La8GeAs3Se4 in R-3m was studied in r2SCAN+rVV10, where its lanthanum 5d occupation number per atom equals 2.0, its lanthanum 4f occupation number per atom equals 0.2, its DOS-weighted average of E − E_F over occupied La 4f states equals -2.24 eV, its germanium 4s occupation number per atom equals 1.3, its DOS-weighted average of E − E_F over occupied Ge 4s states equals -7.70 eV and its germanium 4p occupation number per atom equals 3.0.